Compound  Space group  Case  Theory  Remark  Result
4H-SiC  -  Si–F complex (Si_C–F_i), 4H polytype, charge 0, spin 1/2, on the hexagonal site of C, about Cs symmetry, nucleus: Si with 1 F at 1.90 Å and 4 Si at 2.18 to 2.24 Å, part of the defect and with the most spin  PBEsol on HSE06 geometries  this charge is never the stable one  spin density integrated over the atom's Voronoi cell 0.212 electrons
GaAs  -  Be–vacancy complex (Be_Ga–V_As), charge -1, spin 1/2, about Cs symmetry, nucleus: Ga with 3 As at 2.49 Å, with the most spin  r2SCAN on HSE06 geometries  this charge is never the stable one  spin density integrated over the atom's Voronoi cell 0.397 electrons
monoclinic Ga2O3  -  Fe–Si complex (Fe_Ga–Si_Ga), charge +1, spin 5/2, on the Ga site with 4 O at a mean 1.84 Å and the Ga site with 6 O at a mean 2.00 Å, about Cs symmetry, nucleus: Fe with 6 O at 1.95 to 2.12 Å, part of the defect and with the most spin  PBEsol on HSE06 geometries  -  spin density integrated over the atom's Voronoi cell 4.060 electrons
baddeleyite (ZrO2)  -  Zr-site Mo, charge -1, spin 3/2, about C1 symmetry, nucleus: Mo with 6 O at 2.03 to 2.25 Å, part of the defect and with the most spin  r2SCAN on HSE06 geometries  -  spin density integrated over the atom's Voronoi cell 2.384 electrons
baddeleyite-type HfO2  -  Ti–Zr complex (Ti_Hf–Zr_Hf), charge +1, spin 1/2, about C1 symmetry, nucleus: Hf with 7 O at 2.03 to 2.27 Å, 2.27 Å from the atom with the most spin  PBEsol on HSE06 geometries  -  spin density integrated over the atom's Voronoi cell -0.008 electrons
HfZrO4  Pc  Ti on Hf's site next to Y on Zr's site, polar orthorhombic phase, Hf and Zr in alternate (001) planes, charge 0, spin 1/2, about C1 symmetry, nucleus: Y with 8 O at 2.16 to 3.02 Å, part of the defect, 2.38 Å from the atom with the most spin  r2SCAN on HSE06 geometries  a lower, rearranged state exists  spin density integrated over the atom's Voronoi cell -0.001 electrons
Si  -  Ga–Cr complex (Ga_Si–Cr_i), charge 0, spin 5/2, about C3v symmetry, nucleus: Si with 4 Si at 2.35 to 2.36 Å, 4.55 Å from the atom with the most spin, mean of 3 alike  HSE06  -  spin density integrated over the atom's Voronoi cell 0.008 electrons; s-projected spin magnetization within the atom's PAW sphere 0.001 electrons; N_p↑ − N_p↓ in the atom's PAW sphere 0.001 electrons; d-projected spin magnetization within the atom's PAW sphere 0.001 electrons
diamond (C)  -  substitutional Tc dopant, charge 0, spin 1/2, about D2d symmetry, nucleus: C with 4 C at 1.53 to 1.55 Å, 4.38 Å from the atom with the most spin, mean of 4 alike  r2SCAN on HSE06 geometries  -  spin density integrated over the atom's Voronoi cell 0.000 electrons
hexagonal La2O3  -  La-site Sc, charge -1, spin 1/2, about Cs symmetry, nucleus: Sc with 4 O at 2.00 to 2.02 Å, part of the defect, 3.52 Å from the atom with the most spin  DD-PBE0 on HSE06 geometries  the cell is far too small for this state  spin density integrated over the atom's Voronoi cell 0.011 electrons
h-BN  P63/mmc  Al on B's site next to Be on B's site, at the measured lattice, charge 0, spin 1/2, about C1 symmetry, nucleus: Al with 4 N at 1.75 to 2.03 Å, part of the defect, 1.79 Å from the atom with the most spin  PBEsol on HSE06 geometries  -  spin density integrated over the atom's Voronoi cell 0.009 electrons
rutile SnO2  P42/mnm  Sn-site Cd, charge +1, spin 3/2, about C1 symmetry, nucleus: Sn with 6 O at 1.99 to 2.12 Å, 2.12 Å from the atom with the most spin  DD-PBE0 on HSE06 geometries  -  spin density integrated over the atom's Voronoi cell -0.006 electrons
cubic Y2O3  Ia-3  Y-site Fe, charge +1, spin 2, on the Y site with 6 O at a mean 2.28 Å, about Ci symmetry, nucleus: Y with 6 O at 2.22 to 2.39 Å, 3.43 Å from the atom with the most spin, mean of 2 alike  HSE06  -  spin density integrated over the atom's Voronoi cell 0.004 electrons; s-projected spin magnetization within the atom's PAW sphere 0.001 electrons; N_p↑ − N_p↓ in the atom's PAW sphere 0.003 electrons; d-projected spin magnetization within the atom's PAW sphere 0.002 electrons; N_f↑ − N_f↓ in the atom's PAW sphere 0.001 electrons
β-Si3N4  -  B–Ti complex (B_Si–Ti_Si), charge 0, spin 1/2, about Cs symmetry, nucleus: Ti with 4 N at 1.86 to 1.96 Å, part of the defect, 1.96 Å from the atom with the most spin  HSE06  -  spin density integrated over the atom's Voronoi cell -0.014 electrons; s-projected spin magnetization within the atom's PAW sphere -0.002 electrons; N_p↑ − N_p↓ in the atom's PAW sphere 0.003 electrons; d-projected spin magnetization within the atom's PAW sphere -0.020 electrons
HfSiO4  I41/amd  La on Hf's site next to a vacancy of O, charge 0, spin 1/2, about Cs symmetry, nucleus: Si with 3 O at 1.61 to 1.62 Å, with the most spin  DD-PBE0 on HSE06 geometries  this charge is never the stable one  spin density integrated over the atom's Voronoi cell 0.554 electrons
ZnGaInO4  P2/m  In-site W, Ga and Zn ordered in rows, charge +1, spin 1, on the In site with 6 O at a mean 2.19 Å, about C2h symmetry, nucleus: W with 6 O at 2.02 to 2.13 Å, part of the defect and with the most spin  r2SCAN on HSE06 geometries  sensitive to the k-mesh  spin density integrated over the atom's Voronoi cell 1.490 electrons
sinoite (Si2N2O)  -  Si-site Bi, charge 0, spin 1/2, about C1 symmetry, nucleus: O with 1 Si at 1.63 Å and 1 Bi at 2.10 Å, with the most spin  r2SCAN on HSE06 geometries  -  spin density integrated over the atom's Voronoi cell 0.284 electrons
tetragonal TiSrO3  I4/mcm  Ti-site Rh, charge +1, spin 1, about C1 symmetry, nucleus: Ti with 6 O at 1.85 to 2.14 Å, 3.99 Å from the atom with the most spin, mean of 2 alike  PBEsol on HSE06 geometries  some of the distortion may be the host's own  spin density integrated over the atom's Voronoi cell -0.003 electrons
GaP  -  Cd–Zn complex (Cd_Ga–Zn_Ga), charge -1, spin 1/2, about Cs symmetry, nucleus: P with 4 Ga at 2.36 to 2.37 Å, 7.55 Å from the atom with the most spin  r2SCAN on HSE06 geometries  -  spin density integrated over the atom's Voronoi cell 0.027 electrons
α-quartz SiO2  P3221  Hf–Hf complex (Hf_Si–Hf_Si), charge -1, spin 1/2, about C1 symmetry, nucleus: Hf with 4 O at 1.93 to 1.96 Å, part of the defect, 3.04 Å from the atom with the most spin  PBEsol on HSE06 geometries  -  spin density integrated over the atom's Voronoi cell 0.232 electrons
diamond-cubic Ge  Fd-3m  Mo on Ge's site, at the measured lattice, charge 0, spin 1, about Td symmetry, nucleus: Mo with 4 Ge at 2.48 to 2.49 Å, part of the defect and with the most spin  DD-PBE0 on HSE06 geometries  -  spin density integrated over the atom's Voronoi cell 1.799 electrons
AlN  -  Si–N complex (Si_Al–N_i), charge -1, spin 1/2, about C1 symmetry, nucleus: Si with 4 N at 1.71 to 1.85 Å, part of the defect and with the most spin  r2SCAN on HSE06 geometries  this charge is never the stable one  spin density integrated over the atom's Voronoi cell 0.315 electrons
alpha-Al2O3  R-3c  C–Y complex (C_O–Y_Al), charge 0, spin 1, about C1 symmetry, nucleus: Y with 5 O at 2.06 to 2.33 Å and 1 C at 2.35 Å, part of the defect, 2.35 Å from the atom with the most spin  HSE06  -  spin density integrated over the atom's Voronoi cell 0.071 electrons; s-projected spin magnetization within the atom's PAW sphere 0.011 electrons; N_p↑ − N_p↓ in the atom's PAW sphere 0.055 electrons; d-projected spin magnetization within the atom's PAW sphere 0.066 electrons; N_f↑ − N_f↓ in the atom's PAW sphere 0.015 electrons
ZnO  -  Cu–Si complex (Cu_Zn–Si_Zn), charge +2, spin 1/2, about C1 symmetry, nucleus: Cu with 3 O at 1.88 to 1.89 Å, part of the defect and with the most spin  r2SCAN on HSE06 geometries  -  spin density integrated over the atom's Voronoi cell 0.649 electrons
InP  -  C–P complex (C_P–P_In), charge 0, spin 1/2, about Cs symmetry, nucleus: In with 4 P at 2.56 to 2.58 Å, 2.58 Å from the atom with the most spin  r2SCAN on HSE06 geometries  -  spin density integrated over the atom's Voronoi cell 0.036 electrons
zinc-blende SiGe  F-43m  Ga on Si's site next to a vacancy of Si, an ordered alloy, charge 0, spin 1/2, about C1 symmetry, nucleus: Ge with 2 Si at 2.43 to 2.45 Å and 1 Ga at 2.56 Å, 3.63 Å from the atom with the most spin  DD-PBE0 on HSE06 geometries  -  spin density integrated over the atom's Voronoi cell 0.049 electrons